Simulation summary

MnFeCo₃Pt₃ (space group P4mm) was studied in PET-OMat-S (machine-learned potential), where its incompressibility equals 129 GPa. anatase-type ZrO₂ (under uniaxial strain of -2.25% in the [001] direction, other dimensions fixed) was studied in PBE0@PBE, where its calculated energy gap equals 6.57 eV. In experiments on unstrained ZrO2 (phase not stated), the band gap is 5.8 eV.